DFT results

At the r²SCAN0+SOC level, Cd<sub>4</sub>S<sub>3</sub>Se [P3m1, No. 156] shows a calculated band gap of 2.54 eV.

At the PBEsol+D3(BJ) level, NaSbSe<sub>2</sub> [R-3m, No. 166] (-1.5% (11-20) biaxial strain) shows an energy relative to the unstrained cell of 3.178 meV/atom and a mean in-plane stress, positive in tension of -1.424 GPa.